* SiO2 on (001)-oriented Si0.5Ge0.5 strained to match the silicon lattice, interstitial H (charge +1; 8.3 Å into the Si0.5Ge0.5 from the interface; nearest its centre are H at 0.0 Å, Si at 1.6 Å and Ge at 1.7 Å) in a stack: PBEsol on HSE06 geometries (remark: atoms' shifts narrowly missed their lab check; one small model of the interface; the alloy is an ordered stand-in) initial-state Ge 2p binding energy shift due to the defect, for a single atom 4.2 Å from the defect centre 0.26 eV
* HfO2/SiO2/Si0.5Ge0.5(001) (channel strained to Si), Si dangling bond (backed by two Si and one Ge) (charge 0; spin moment 1 μB; 0.6 Å into the Si0.5Ge0.5 from the Si0.5Ge0.5/SiO2 interface at the channel's upper face; nearest its centre are Si at 0.0 Å, Si at 2.4 Å and Ge at 2.4 Å) in a stack: PBEsol on HSE06 geometries (remark: atoms' shifts narrowly missed their lab check; one small model of the interface; the alloy is an ordered stand-in) initial-state Ge 2p binding energy shift due to the defect, for a single atom 4.2 Å from the defect centre 0.00 eV, initial-state O 1s binding energy shift due to the defect, for a single atom 4.3 Å from the defect centre -0.02 eV